DFT results

Crystal  Case  Method  Remark  Result
the reaction Mo(CH2CHCH2)Cp(CO)2* + H* → Mo(CH2CHCH2)(CO)2* + CpH* on Mo(321)  -  RPBE//rev-vdW-DF2  this method puts whole depositions too far uphill  reaction energy with each species adsorbed separately -0.95 eV
a-InGaZnO (In:Ga:Zn = 5:1:6)  O atom (bonded to 4 In; 2.71 Å from the defect) at interstitial H (charge -1; as H on metal; nearest metals Zn at 1.7 Å, Zn at 1.8 Å, In at 2.6 Å, In at 2.9 Å and Ga at 3.0 Å)  r2SCAN meta-GGA  not checked against measurements; a learned potential made the glass; usually not the lowest form at this charge; without the cell's charged background, about 0.2 eV higher per unit of positive charge; with the core hole its sign may differ  O 1s binding energy shift without final-state effects, relative to the O average in the defect-free film -0.28 eV; initial-state oxygen 1s core-electron binding energy minus that of the same atom without the defect -0.10 eV
SiFCH3* → SiCH3* + F* on the Si-terminated tetragonal MoSi2(112) surface  -  rev-vdW-DF2  not checked against measurements; the surface itself rearranges  reaction energy with each species adsorbed separately -0.31 eV
interstitial C at the asymmetric 22° grain boundary (10 -9 -1 7)/(5 -11 6 7) in hcp Ru  site ranked 9 of 101 from the most stable by a learned potential, 0.84 solute atoms per nm²  r2SCAN meta-GGA  it moved off that site as it relaxed  nearest-neighbor C-Ru distance (shortest) 1.98 Å; Bader-analysis charge state of the carbon solute (negative = electrons gained) -0.79 e; V_Voronoi(C solute) 9.8 Å³